First-principles data

Task: estimate the HSE06 ΔSCF on r²SCAN geometries result for a Bi$_{Ga}$ center in zincblende gallium monoarsenide (#216) (charge 0, atom: As with 3 Ga at 2.42 to 2.43 Å and 1 Bi at 2.79 Å, 2.8 Å from the defect) (remark: such values missed their lab check; one k-point can split like atoms by about 0.3 eV).
Answer: core-level As 3d binding-energy shift (relative to the perfect crystal) -0.40 eV